DFT results

We ran PBEsol on Hf4GaAlC2 in P-6m2 and found that its formation energy is -0.79 eV per atom.